Calculated properties

We ran MACE-MPA-0 (machine-learned potential) on Cl substituting for S in Y6ZnTe3S2 [C2/m] (1 in 6) and found that its energy of substitution is 1.26 eV.
We ran r2SCAN+D3(BJ)-ATM on a neutral As vacancy in GaAlNAs [P2221] (32-atom cell, from the pure elements) and found that its E_form is 0.12 eV.
We ran HISS on the (001) surface of Ta6RhPt5 [Immm] (5.9 Å film) (remark: doubtful: it includes the strain energy of another functional's geometry) and found that its surface formation energy is 2.96 J m-2.
We ran r²SCAN on V_Sr^{0} in ZnSrSi [P63/mmc] (24-atom supercell, referenced to the pure elements) and found that its E_form is 3.66 eV.